Computed values

SrBaLi2P2 in #164 / PBEsol / elastic constant C13: 27.24 GPa / elastic constant C33: 66.56 GPa / elastic constant C44: 36.93 GPa / Poisson's ratio (Hill average): 0.197 / longitudinal speed of sound in a polycrystal: 5.018 km/s / transverse speed of sound in a polycrystal: 3.081 km/s
Ca3GeO5 in P-43m / BLYP / elastic constant C44: 29.42 GPa / Poisson's ratio (Hill average): 0.382 / longitudinal speed of sound in a polycrystal: 6.038 km/s / transverse speed of sound in a polycrystal: 2.640 km/s / elastic Debye temperature: 358.9 K